{"compound": "amorphous InGaZnO4 quenched at 270 K/ps", "system": "O atom (neighbours Ga at 1.92 Å (which has 4 O), Zn at 2.03 Å (4 O), Zn at 2.07 Å (3 O), In at 2.12 Å (5 O); 2.48 Å from the defect) at an O vacancy (charge 0; the missing O was bonded to 2 In and 1 Zn; nearest metals Zn at 1.7 Å, In at 1.9 Å, In at 2.4 Å, Zn at 2.9 Å and Zn at 3.1 Å), broadened by 1 eV, energy scale aligned to the experimental peak of ZnO", "method": "r²SCAN with a full core hole", "remark": "not checked against measurements; a learned potential made the glass", "peak photoabsorption cross section in the single-peaked O K-edge spectrum [Mb]": 1.11}